Computed values

PBEsol on HSE06 geometries run on wurtzite AlN [P6₃mc, no. 186], Co_Al defect, charge +1, spin 5/2, about C3v symmetry, nucleus: Al with 4 N at 1.88 to 1.92 Å, 3.13 Å from the atom with the most spin, mean of 6 alike finished: e²qQ/h of ²⁷Al = 3.67 MHz, N↑ − N↓ in the atom's Voronoi cell = 0.017 electrons
r²SCAN on HSE06 geometries run on hexagonal La₂O₃ [P-3m1, no. 164], (Al_La–V_O) defect complex, charge -2, spin 1, on the O site with 4 La at a mean 2.39 Å, about C1 symmetry, nucleus: Al with 3 O at 1.83 to 1.86 Å, part of the defect, 3.91 Å from the atom with the most spin (remark: the ground state is unsure; probably depends on the cell's size) finished: e²qQ/h of ²⁷Al = 8.41 MHz, N↑ − N↓ in the atom's Voronoi cell = 0.002 electrons
HSE run on alpha-Al2O3 [R-3c], Hf on Al's site next to a vacancy of O, charge -2, spin 1/2, about C1 symmetry, nucleus: Al with 5 O at 1.85 to 2.13 Å, 2.59 Å from the atom with the most spin finished: e²qQ/h of ²⁷Al = -16.6 MHz, η_EFG = 0.38, N↑ − N↓ in the atom's Voronoi cell = 0.060 electrons, Ns↑ − Ns↓ in the atom's PAW sphere = 0.007 electrons, l = 1 component of the spin population in the atom's PAW sphere = 0.008 electrons, d-orbital spin population in the atom's PAW sphere = 0.004 electrons
PBEsol on HSE06 geometries run on sinoite (Si₂N₂O), (Al_Si–B_Si) defect complex, charge 0, spin 1, about C1 symmetry, nucleus: Al with 1 O at 1.70 Å and 3 N at 1.81 to 1.93 Å, part of the defect, 1.93 Å from the atom with the most spin finished: e²qQ/h of ²⁷Al = 8.63 MHz, N↑ − N↓ in the atom's Voronoi cell = 0.001 electrons